{"compound": "molybdenum disilicide (MoSi₂)", "space_group": "I4/mmm", "system": "Moᵢ center, in an open site, not as a dumbbell, lowest such form found", "method": "RPBE + dilute-defect thermodynamics", "remark": "not checked against measurements; may not be converged with the cell's size", "apparent defect formation energy at 300 °C, stoichiometric composition [eV]": 9.37, "effective formation energy at 300 °C with 0.2 at.% excess Mo [eV]": 6.13, "effective formation energy at 300 °C with 0.2 at.% excess Si [eV]": 11.48}